Calculated properties

Crystal; Space group; System; Method; Remark; Result
Ca2PdZn7; #115; neutral v_{Zn} center (site 5 of 5), calculated in a cell of 30 atoms; DFT (PBEsol); -; electronic DOS in a window of about ±0.4 eV centered on the Fermi energy 0.402 states/eV per atom
ordered Ta0.5Nb1.5O5; #1; F_{O} center (site 2 of 10), 1 in every 20 substituted; HSE06 hybrid DFT; -; "computed width of the largest electronic gap close to EF 3.137 eV; computed energy gap between occupied and unoccupied states 0.000 eV"
CaNiGe; #129; (100)-oriented surface, t_film = 12.4 Å; r2SCAN meta-GGA; -; vacuum work function 3.3 eV
Mo2VSe5Te; #8; two-dimensional (2D) nanosheet, 1 ML; r2SCAN+D3(BJ); doubtful; E_vac − E_VBM 5.6 eV
WMoSSe3; -; neutral v_{Se} center (site 2 of 3) in a sheet, 36-atom cell, μi = μi(pure element); DFT-LDA; doubtful: it includes the strain energy of another functional's geometry; ΔEf 3.0 eV
Pd3Sn; #139; (100)-oriented surface, t_film = 6.1 Å; r2SCAN meta-GGA; -; "average nearest-neighbor distance 2.734 Å; film thickness t from the outermost nuclear positions 4.098 Å; minimum atomic pair distance r_min 2.700 Å"
SrMo8C9; #9; mid pair; r2SCAN meta-GGA; doubtful: the cell, or its vacuum, may be too small for this result; pair association energy (negative favors association) -0.515 eV
Ba3SrLa2O6; #5; -; TM; -; electronic DOS in a window of about ±0.4 eV centered on the Fermi energy 0.271 states/eV per atom
Ti3Pd5; #123; Ni_{Ti} center (next to 9 Pd and 5 Ti), 1 in every 12 substituted; r2SCAN meta-GGA; -; "lattice constant a 3.231 Å; length of lattice vector c 11.61 Å; average of the 14 shortest interatomic distances from the doping site 2.891 Å; relative change in mean atomic volume -1.286 %"
Nb6VPt; #139; neutral vanadium-on-Nb antisite defect (next to 12 Nb, 1 Pt and 1 V), 32-atom cell, μi = μi(pure element); DFT (PBEsol); -; ΔEf 0.1 eV
Ba4SbBr5; C2/m; (110) surface, 9.5 Å film; PET-OMAD-S (machine-learned potential); -; γ_surf 0.2 J m⁻²
HgCd3Te4; Cm; -; HLE16; -; effective mass of electrons 0.10 m0
Sr2Ru3O8; C2/m; (110) surface, 16.2 Å film; r2SCAN meta-GGA; -; largest local magnetic moment (spin contribution) 1.309 μB
Ti5CN4; #139; neutral v_{N} center (site 2 of 2), calculated in a cell of 50 atoms; HISS; -; electronic DOS in a window of about ±0.4 eV centered on the Fermi energy 0.297 states/eV per atom
Na2Li2CaBi2; #166; (11-20)-oriented surface, t_film = 12.3 Å; HSE06 hybrid DFT; -; E_vac − E_VBM 4.0 eV
AuGaTe3; #2; -; DFT (PBEsol); without LO-TO splitting; highest-frequency Γ mode without LO–TO splitting 225 cm^-1
KNaRu2O6; #15; -; HISS; not the ground state; largest local magnetic moment (spin contribution) 0.519 μB
Ti2Mn2Co2GaAl; P-4m2; -; r2SCAN+rVV10; doubtful; "electronic DOS in a window of about ±0.4 eV centered on the Fermi energy 0.796 states/eV per atom; degree of spin polarisation around EF -34.32 %; largest local magnetic moment (spin contribution) 3.551 μB"
epsilon-FeSi; P213; -; PBEsol+DMFT; -; "maximum dynamically screened moment of a d shell in the paramagnetic state 0.291 μB; largest instantaneous d-electron local moment 1.621 μB"
Cd5SSeTe3; #160; (11-20)-oriented surface, t_film = 8.9 Å; DFT (PBEsol); -; γ_surf 0.2 J m⁻²
BaSr2Ru3O9; #160; -; SevenNet-0 (machine-learned potential); doubtful: the cell and its end members may not have kept one structure; formation energy referenced to the R-3m phases of BaRuO3 and SrRuO3 0.944 meV per atom
MgOsO4; #65; (010)-oriented surface, t_film = 13.0 Å; HSE12+SOC; doubtful: it includes the strain energy of another functional's geometry; γ_surf 0.7 J m⁻²
BaSbAs; #11; (010)-oriented surface, t_film = 6.4 Å; HISS; doubtful: it includes the strain energy of another functional's geometry; γ_surf 0.6 J m⁻²
Pt8Ni; I4/mmm; (001) surface, 7.7 Å film; PET-OMat-S (machine-learned potential); -; γ_surf 1.9 J m⁻²